RuNi (No. 12), (100) surface plane, slab thickness = 12.5 Å / PBE / electronic density of states near the Fermi level (within about 0.2 eV): 1.311 states/eV per atom